PBEsol+DMFT run on Sn2TiS4Se2 [P-3m1] finished: calculated band gap = 0.42 eV
MS-B86bl run on TiMoSi2 [C2/m] finished: calculated band gap = 0.00 eV
hybrid DFT (HSE06) run on Si4GeSn3 [Pmm2], at 2 GPa finished: calculated band gap = 0.38 eV
GW (G₀W₀@HSE06) run on Mg2GaBiO6 [R3], -4.5% biaxial strain in the (10-10) plane finished: calculated band gap = 3.69 eV